DFT results

With DFT (PBEsol), we obtain for a neutral Zr interstitial in HfZr3O8 in I-42m (24-atom cell, from the pure elements) (remark: doubtful: it includes the strain energy of another functional's geometry) a formation energy of 1.99 eV.

Calculations on a neutral Ni monovacancy in Co3NiSi4 in R3 (32-atom cell, from the pure elements) with MACE-MPA-0 (machine-learned potential) yield a formation energy of 1.27 eV.

With PET-OMAD-S (machine-learned potential), we obtain for a neutral Te-on-In antisite defect in InSbTe3 in R3m (35-atom cell, from the pure elements) (remark: doubtful: it includes the strain energy of another functional's geometry) a formation energy of 0.69 eV.

With DFT (PBEsol), we obtain for a neutral Sc monovacancy in B2 AgSc in Pm-3m (32-atom cell, Sc-rich) a formation energy of 2.16 eV.

With SevenNet-0 (machine-learned potential), we obtain for a neutral Si vacancy (site 3 of 3) in Si3Ge7 in R3m (40-atom cell, Si-rich) a formation energy of 1.15 eV.

With SevenNet-l3i5 (machine-learned potential), we obtain for a neutral Ba vacancy (site 1 of 2) in BaNbO3 in P63/mmc (30-atom cell, from the pure elements) a formation energy of 3.08 eV.

With DFT (PBEsol), we obtain for neutral H in an interstitial position in calcite-type BGaO3 in R-3c (40-atom cell, from the pure elements) a formation energy of 2.91 eV.

With MACE-MPA-0+D3(BJ) (machine-learned potential), we obtain for a neutral B-on-P antisite in a sheet of BP (32-atom cell, P-rich) a formation energy of 1.74 eV.